Calculations on Sc₅MnIr₆ (Immm) with r2SCAN yield a site moments (Mn) of 4.06 μB.